Crystal, Space group, System, Theory, Density of states within about 0.2 eV of the Fermi level [states/eV per atom]
TiSSe, P3m1, "sheet, 2 layers", PBE+D3(BJ), 0.244